Computed values

| crystal | case | functional | remark | Bader charge of N (ground state) [e] | Bader charge of N (with the core hole, counting its charge) [e] | adsorbate's gain of Bader electrons with the core hole (which overstates the charge transfer) | range of the initial-state N 1s shifts over the like atoms (highest less lowest) [eV] |
|---|---|---|---|---|---|---|---|
| NH₂/NH-terminated β-Si₃N₄(0001) with 6.0 NH₂ nm⁻² and 6.0 NH nm⁻² | N atom (in C12H30HfN3; bonded to 2 C and Hf; accepting an H bond from N; one of 3 alike) of the adsorbed product of the step N-H* + Hf(NEt2)4 → N-Hf(NEt2)3* + HNEt2, surface concentration Γ = 0.67 nm⁻² | r2SCAN on r2SCAN+rVV10 geometries | the product may have lower forms | -1.28 | -1.20 | 0.16 | 0.22 |